DFT-HSE06 run on ZnInGaO4 (R3m), gallium-site calcium, ordered model, charge -1 (remark: its small supercell probably lowers the symmetry) finished: d(Ca–O) for the 3 closest O atoms = 2.15 Å, k_stretch(Ca–O) for the 3 nearest O atoms = 7.7 eV/Å², Ca–O distance (4th nearest O atom) = 2.19 Å, Ca–O stretching force constant for the 4th nearest O atom = 5.7 eV/Å², Ca–O distance (5th nearest O atom) = 2.24 Å, Ca–O stretching force constant for the 5th nearest O atom = 4.6 eV/Å²
DFT-r2SCAN run on sapphire (Al2O3), aluminum-site calcium, charge -1 finished: d(Ca–O) for the 3 closest O atoms = 2.07 Å, k_stretch(Ca–O) for the 3 nearest O atoms = 12.0 eV/Å², 4th to 6th shortest Ca–O interatomic distance = 2.29 Å, Ca–O stretching force constant for the 4th to 6th nearest O atoms = 3.5 eV/Å²
DFT-HSE06 run on bixbyite In2O3 (Ia-3), indium-site calcium, C2-symmetric In site, charge -1 finished: d(Ca–O) for the 2 closest O atoms = 2.24 Å, k_stretch(Ca–O) for the 2 nearest O atoms = 4.3 eV/Å², d(Ca–O) for the 3rd–4th nearest O atoms = 2.33 Å, spring constant for stretching between calcium and the 3rd to 4th closest oxygen atoms = 2.7 eV/Å², 5th to 6th shortest Ca–O interatomic distance = 2.35 Å, Ca–O stretching force constant for the 5th to 6th nearest O atoms = 2.2 eV/Å²